| formula | symmetry | functional | result |
|---|---|---|---|
| V₂ZnAl | P4/mmm, tetragonal | DFT-r2SCAN | quadrupole coupling size (Zn) 17.1 MHz; highest NQR line (Zn) 5.12 MHz; field gradient Vzz (Al) -2.64 ×10²¹ V/m²; field gradient's asymmetry (Al) 0.00; quadrupole coupling size (Al) 9.37 MHz; highest NQR line (Al) 2.81 MHz |
| Cs2KAs | P63/mmc | r2SCAN+rVV10 shifted to the HSE06 gap | refractive index at long wavelengths 2.63; electronic permittivity 6.94; refractive index at 589 nm 1.58; birefringence at long wavelengths 0.057; birefringence at 589 nm 1.072; onset of direct absorption at 1 per μm 1.08 eV |
| Rb₂CuBr₂Cl₂ | Cmce, orthorhombic | r2SCAN+rVV10 | shear modulus 7.7 GPa; Young's modulus 20.4 GPa; Poisson ratio 0.32; density 3.75 g/cm³; hydrostatic bulk modulus 19.2 GPa; universal anisotropy index 3.4 |
| Zr₃Fe₇ZnAl | R3m, rhombohedral | DFT-r2SCAN | volume 14.4 Å³/atom |